Computed values

BaSr2Zn (P4mm) was studied in OFR2 (remark: doubtful: it includes the strain energy of another functional's geometry), where its formation energy equals -0.08 eV per atom.

SrGaN (P4/nmm) was studied in r2SCAN, where its formation energy equals -0.72 eV per atom.

Mg2RhAl3 (R-3m) was studied in HSE06 (remark: doubtful: it includes the strain energy of another functional's geometry), where its formation energy equals -0.51 eV per atom.

Co5Ni (P4/mmm) was studied in r2SCAN, where its formation energy equals -0.02 eV per atom.

Within HSE06, Ir4Pt2NiRhAl4 (I4mm) is found to have a formation energy of -0.69 eV per atom.

Within SevenNet-l3i5 (machine-learned potential), Sb2O2S (C2/c) (remark: doubtful: it relaxed to a cell whose proportions differ from the given one's by over 8%) is found to have a formation energy of -0.88 eV per atom.

Within PBEsol, Sr3Ca5N4F4 (Cm) is found to have a formation energy of -2.02 eV per atom.

Within PET-MAD-S 1.6 (machine-learned potential), YScCdAg (P4mm) is found to have a formation energy of -0.33 eV per atom.

In3GaAsPSb2 (Cm) was studied in SG4, where its formation energy equals -0.08 eV per atom.

Au2AgAl (P4/mmm) was studied in r2SCAN, where its formation energy equals -0.25 eV per atom.

Ag2CuGeS4 (I-4) was studied in LDA, where its formation energy equals -0.34 eV per atom.

Within PBEsol, GaAl3P3Sb (Amm2) is found to have a formation energy of -0.38 eV per atom.

Within SCAN, CrC2 (P6/mmm) (remark: not the ground state) is found to have a formation energy of 0.84 eV per atom.

Within r2SCAN, Hf2PtPd (P4/mmm) is found to have a formation energy of -0.83 eV per atom.

Ca2AuO2I (R-3m) was studied in PBEsol, where its formation energy equals -2.00 eV per atom.

Experiment gives Ni3C (hexagonal, R-3c) a formation enthalpy of 36 kJ/mol (298 K). rhombohedral Ni3C was studied in r2SCAN+rVV10, where its formation energy equals 0.05 eV per atom.